* reaction Mo(N(CH3)2)4* → Mo(N(CH3)2)3* + N(CH3)2* on Si-terminated tetragonal MoSi2(112) precovered with 4.8 I per nm², 1.65 nm² cell: RPBE//rev-vdW-DF2 (remark: the surface itself rearranges; the layer rearranges into a higher form than its reference, and a lower one may exist; any barrier to entering the layer is left out; only an estimate, as no saddle converged) transition-state energy referenced to the vapor-phase reactant 2.72 eV
* Ni at the Σ5 (210)[001] symmetric tilt grain boundary in bcc Mo, substituting for Mo, 1.13 solute atoms per nm²: r²SCAN minimum Ni-Mo internuclear distance 2.46 angstrom, Bader partial charge on the Ni solute -0.73 e, normal expansion relative to the clean grain boundary -0.06 angstrom
* individual iron adatom on the surface of monolayer 1T-PtSe2, unreacted with the surface: HSE06+D3(BJ)//r2SCAN+rVV10 (remark: the same calculation in r2SCAN+rVV10 missed its lab check; rests on an intact structure that is metastable against reacting with the surface) E_bind vs. free atom (> 0 if bound) 1.58 eV
* Cu2Al3 intermetallic [P-3m1], interstitial C atom (C_i), having pushed one Cu off its site: r²SCAN (remark: not checked against measurements; a lower pair with a displaced host atom isn't counted) relative formation energy of C (most stable site = 0) under extreme Cu-rich conditions, at which a native defect forms at no energy cost 0.37 eV, relative formation energy of C (most stable site = 0) under extreme Al-rich conditions, at which a native defect forms at no energy cost 0.84 eV, formation energy above that of the most favorable C site, for chemical potentials at the middle of their allowed range 0.60 eV
* Cu [Fm-3m], cleavage along a (100) plane doped with Al at Cu sites, 3.92 Al per nm² or 1 per 4 primitive cells of the plane, neutral cell, cut between atomic planes 1.79 Å apart: r2SCAN+rVV10 on r2SCAN geometries (remark: not checked against measurements) change in the work of rigid separation from the pure host value, per aluminum atom -0.13 eV, peak cohesive stress in unrelaxed cleavage, approximated by the stress at r2SCAN's peak-stress opening 24.8 GPa, relative change in maximum cleavage stress with respect to the pristine crystal, estimated at the separation where the r²SCAN traction peaks -1.7 %
* monoclinic HfO2 [P2_1/c], pair made of an interstitial H atom and a Nb-for-Hf substitution (H_i–Nb_Hf), charge +1, spin 1/2, about C1 symmetry, nucleus: O with 1 Nb at 2.15 Å and 3 Hf at 2.16 to 2.24 Å, 2.15 Å from the atom with the most spin: HSE06 isotropic part of the ¹⁷O hyperfine tensor -0.75 MHz, anisotropic ¹⁷O hyperfine coupling constant b (A∥ = a + 2b) -3.03 MHz, quadrupolar coupling constant χ of oxygen-17 0.95 MHz, EFG asymmetry parameter η 0.43, net spin within the atom's Voronoi cell 0.021 electrons, N_p↑ − N_p↓ in the atom's PAW sphere 0.004 electrons
* gaseous Si(allyl)H3, name: (allyl)silane: G0W0@ωB97X-D3(BJ)//ωB97X-D3(BJ) (remark: not checked against measurements) IE of occupied level 11, numbered from the top with degenerate levels merged 22.4 eV, IE of occupied level 12, numbered from the top with degenerate levels merged 25.1 eV
* aqueous acid–base equilibrium [Hg(C2O4)(H2O)3] ⇌ [Hg(C2O4)(OH)(H2O)]⁻ + H⁺ + H2O, ligand, in any protonation state: oxalate: PBE0-D3(BJ)/SMD//B3LYP-D4 with 12 explicit outer waters (remark: the same calculation in ωB97M-V/SMD missed its lab check; the method's mean absolute error on like measurements is 2.2 log units) pK_a at 25 °C 4.1
* bare wurtzite ZnO(10-10), reaction H2 → H* + H* (dissociative adsorption), 1.34 nm² cell: rev-vdW-DF2//r2SCAN+rVV10 (remark: not checked against measurements) adsorption energy E_ads of the reactant (negative = exothermic) -0.15 eV, reaction energy referenced to the separated reactants, for the most favorable site found -0.55 eV
* the reaction (CH3)2NNH2* → N(CH3)2* + NH2* on Ru(0001) precovered with 1.9 (Cp) per nm², 1.59 nm² cell: rev-vdW-DF2 (remark: this method missed its lab check on clean surfaces' barriers; any barrier to entering the layer is left out) transition-state energy referenced to the vapor-phase reactant -0.91 eV
* chlorinated α-phase Al2O3(0001) bearing 5.1 terminal chlorine (Cl) and 5.1 bridging OH groups per nm², Al atom (in C4H10AlO; bonded to O and C, and to 3 O of the surface) of the adsorbed product of the step O-H* + AlMe2(OiPr) → O-AlMe(OiPr)* + CH4, coverage 0.73 per nm²: r2SCAN ΔSCF on r2SCAN+rVV10 geometries (remark: not checked against measurements; the product may have lower forms) Al 2p3/2 CLS (ref. Al bonded to O and 2 C in gas-phase DMAI) 1.79 eV, initial-state part of the Al 2p3/2 shift (relative to Al bonded to O and 2 C in gaseous AlMe2(OiPr)) 2.93 eV, screening (final-state) part of the Al 2p3/2 binding-energy shift vs. Al bonded to O and 2 C in gas-phase dimethylaluminum isopropoxide -1.14 eV
* clean Si(001)-2×1, with its top two layers of Ge, reaction SiH4(g) → SiH3* + H* (dissociative adsorption) at the two atoms of one dimer (bare Ge and bare Ge), 2.36 nm² cell: rev-vdW-DF2//r2SCAN+rVV10 (remark: not checked against measurements) E_ads before reaction (negative = bound) -0.35 eV
* Ag [Fm-3m], in shear on (001) along [110], other stresses relaxed: r²SCAN true shear stress at a shear strain of 1.4% 0.58 GPa, true shear stress at a shear strain of 3.5% 1.44 GPa, true shear stress at a shear strain of 7% 2.79 GPa, true shear stress at a shear strain of 10.5% 3.75 GPa
* SiH3CH3 adsorbate on Si-terminated Mo3Si(110) bearing 5.9 I atoms nm⁻², 1.35 nm² cell: r2SCAN+rVV10//rev-vdW-DF2 (remark: the same calculation in rev-vdW-DF2 missed its lab check on clean surfaces; it binds differently on the clean surface) change in adsorbate binding energy from the clean surface (positive = weakened, negative = strengthened) 1.31 eV
* LaCl3(10-10) surface, reaction La* + DME(g) → La(DME)* (DME = 1,2-dimethoxyethane) at a top La atom (originally bonded to 8 Cl), 1.96 nm² cell: ωB97M-V//r2SCAN+rVV10 (remark: not checked against measurements) ΔE_rxn for the ligand-uptake step -1.40 eV
* a-In-Ga-O (cation ratio In:Ga = 1:2), O atom (bonded to 3 In and 1 Ga at 1.93 to 2.35 Å), defect-free, quenched sample 3: r2SCAN with semicore states (remark: such values missed their lab check; a learned potential made the glass; the sign means little, as η is near 1) NQCC C_Q for ¹⁷O 1.29 MHz
* amorphous In-Zn oxide (In:Zn = 1:3), Zn atom (bonded to 4 O; 3.69 Å from the defect) at an O vacancy (charge 0; the missing O was bonded to 2 In and 1 Zn; nearest metals Zn at 1.2 Å, In at 1.9 Å, In at 2.1 Å, Zn at 3.2 Å and Zn at 3.4 Å): r²SCAN (remark: not checked against measurements; a learned potential made the glass; with the core hole its sign may differ) initial-state Zn 1s core-level binding energy shift relative to the Zn average in the defect-free film 0.03 eV, ΔE_B(Zn 1s, initial state) with respect to the same site in the defect-free cell 0.16 eV
* amorphous InGaZnO4 of low density (5.24 g/cm³), O atom (bonded to 2 Ga and 1 Zn; 3.08 Å from the defect) at an O vacancy with one H 2.5 Å away (charge -1; as H on metal; the missing O was bonded to 2 In and 2 Zn; the metals nearest to the vacant site are In at 1.7 Å, Zn at 1.8 Å, In at 2.1 Å, Zn at 2.3 Å and Ga at 3.4 Å): HSE06 on r2SCAN geometries (remark: such values missed their lab check; a learned potential made the glass; it may ionize in a larger cell; metals trap two of the electrons, and in HSE06 such forms are almost never as stable as charge +1) NQCC C_Q for ¹⁷O 5.40 MHz
* intermediate species in the vapor-phase ligand exchange of RhCl(CO)2 with Ga(CH3)3 producing Rh(CH3)(CO)2 and Ga(CH3)2Cl, singlet, with both the old and the new bonds: ωB97X-D3(BJ) distance between the Ga and Cl atoms that become bonded in the reaction 2.37 angstrom, Ga-Cl Mayer bond order (bond formed by the reaction) 0.50
* H in-diffusion at the ferromagnetic Ni(111) surface, the most weakly bound atom of an adsorbed layer of 14.7 H atoms/nm² (7 per cell), with the others left on the surface, from its most stable site on the surface to that up to 2.15 Å deep, no tunneling: BEEF-vdW + harmonic transition-state theory on rescaled rev-vdW-DF2 geometries and vibrations (remark: not checked against measurements; the saddle leads to a state with another adatom moved) log₁₀(k/s⁻¹) at 200 °C 5.8, log₁₀(k/s⁻¹) at 300 °C 7.1, log₁₀(k/s⁻¹) at 400 °C 8.0
* the aqueous cleavage of the Hf-O bond of Hf(OH)3-OHf(OH)3 (a cluster model of HfO2) by OH⁻, 4 further explicit waters, etchant at 1 mol/L, hydrolysis: ωB97M-V/C-PCM//B3LYP-D4 (remark: this method missed its lab check; the change with temperature is unreliable; the metal has fewer neighbors than in many solids, so may react far more easily than its film; the metal may hold too few waters; ωB97M-V's barriers on metals are below measured ones; forms with a further bridge, which can be much lower, were left out) log10 of the pseudo-first-order Eyring rate constant per bond in s⁻¹ at 80 °C and 1 mol/L etchant 4.8
* aqueous cleavage of the B-O bond of BF2-OSi(OH)3 (a cluster model of borosilicate glass) by HO2⁻ (keeping its O-O bond), 3 further explicit waters, etchant at 1 mol/L, associative path: ωB97M-V/SMD//B3LYP-D4 (remark: this method missed its lab check; rough, as its top isn't a saddle) Gibbs free energy barrier at 25 °C (largest rise from the reactants or any preceding minimum) 110.7 kJ mol⁻¹, log10 of the pseudo-first-order Eyring rate constant per bond in s⁻¹ at 25 °C and 1 mol/L etchant -6.6
* solid C15H30N3O6Sb (SMILES CCN(CC)C(=O)[O][Sb]([O]C(=O)N(CC)CC)[O]C(=O)N(CC)CC), molecular crystal, space group R-3, 2 formula units per primitive cell: r2SCAN-D4//rev-vdW-DF2 (remark: the same calculation in rev-vdW-DF2 missed its lab check on differences between like compounds; melting and decomposition are ignored) decadic logarithm of the saturation pressure p_sat in Pa at 25 °C -6.9, decadic logarithm of the saturation pressure p_sat in Pa at 150 °C 1.6, decadic logarithm of the saturation pressure p_sat in Pa at 200 °C 3.8, decadic logarithm of the saturation pressure p_sat in Pa at 250 °C 5.5, sublimation point at 1 Torr 434 K
* substitutional W on the Al site at the Σ5(210)[001] symmetric tilt grain boundary of CsCl-type NiAl, 5.45 solute atoms per nm²: r²SCAN minimum W-Ni internuclear distance 2.54 angstrom, minimum W-Al internuclear distance 2.77 angstrom, shortest W–W interatomic distance 2.86 angstrom, Bader partial charge on the W solute -0.08 e, normal expansion relative to the clean grain boundary -0.03 angstrom
* centrosymmetric orthorhombic (Pbcn) Hf0.5Zr0.5O2 with Sc dopants on 9.38% and V dopants on 9.38% of the metal sites, stress-free, one quasi-random Hf13Zr13Sc3V3O64 cell: r²SCAN (remark: not checked against measurements) energy difference from the polar Pca2_1 phase, E − E(Pca2_1) 9.4 meV per formula unit
* O-deficient site (V_O) with added S close to the a-Al2O3/a-InGaZnO4 interface, 0.7 Å into the amorphous InGaZnO4 from interface 2: HISS (remark: one site in one model; one charge is only metastable; the glass itself may hold the carrier; the passivant doesn't stay bonded at the defect; includes a wider rearrangement of the stack; an unsure charge correction; its depth differs with its charge; the same calculation in HSE06 missed its lab check) thermodynamic transition level ε(+6/+5) relative to the valence band maximum of amorphous InGaZnO4 4.06 eV
* isolated Ag atom adsorbed at the B-type ledge of Ti(0001) (triangular microfacet geometry): transition-state theory on RPBE with PBEsol's prefactor (remark: the same calculation in r2SCAN+rVV10 missed its lab check on barriers; the prefactor is assumed, and may be tenfold off) per-path rate constant for interlayer exchange down the step at 25 °C 4600 s⁻¹, per-path rate constant for interlayer exchange down the step at 100 °C 240000 s⁻¹, per-path rate constant for interlayer exchange down the step at 250 °C 2.1e+07 s⁻¹, per-path rate constant for interlayer exchange down the step at 400 °C 2.5e+08 s⁻¹
* 4H-CSi [P6_3mc], interstitial Pt atom (Pt_i), 4H polytype, charge -2: r²SCAN (remark: such values missed their lab check; the frozen core may make Si's shifts 10 to 20% too large) Si 2p E_B(defective) − E_B(pristine) in the initial-state picture for an atom 3.4 Å from the defect centre -1.09 eV, Si 2p E_B(defective) − E_B(pristine) in the initial-state picture for an atom 3.5 Å from the defect centre -1.06 eV
* beta-Ga2O3 [C2/m], pair made of a Li-for-Ga substitution and a F-for-O substitution (Li_Ga–F_O), charge -1, on the O site with 3 Ga at 1.84 to 1.94 Å and the Ga site with 4 O at 1.84 to 1.87 Å, atom: O with 2 Ga at 1.78 to 1.84 Å and 1 Li at 1.84 Å, 1.8 Å from the defect: HSE06 ΔSCF on r2SCAN geometries (remark: such values missed their lab check) O 1s binding energy shift with respect to the corresponding site in the pristine bulk -1.72 eV, O 1s core-level shift with respect to the site-averaged pristine bulk value -1.59 eV
* a-In-Sn-Zn-O (In:Sn:Zn = 4:1:1) containing an H_i defect: r²SCAN (remark: a learned potential made the glass; not checked against measurements; the RPA puts such levels lower in energy; some of its traps are shallow in r2SCAN, and may ionise in a larger cell) standard deviation of the (+1/-1) charge transition level over sites 0.24 eV, σ[ε(+1/-1)] over sites, any downhill hops included for each charge state 0.26 eV
* the reaction CHC(C)CH(O)CC* → CHC(C)CHO* + C2* on Ir(100): rev-vdW-DF2 (remark: this method missed its lab check) activation energy from the adsorbed reactant 0.41 eV
* B1-phase Zn0.67Mg0.33O with Ca occupying 4.17% of cation sites, stress-free, one quasi-random Zn30Mg16Ca2O48 cell: r2SCAN+rVV10 O effective coordination number 5.9, mean bond distance of O to its bonded neighbours 2.126 angstrom